Simulation summary

Compound & System & Functional & QTAIM atomic charge of Sn in the ground state [e] & Sn Bader charge variation ΔQ with respect to the perfect lattice [e] \\
\hline
rutile tin(IV) oxide & tungsten at the tin position, charge +2, atom: Sn with 6 O at 2.03 to 2.18 Å, 3.2 Å from the defect & r²SCAN & 2.57 & -0.01 \\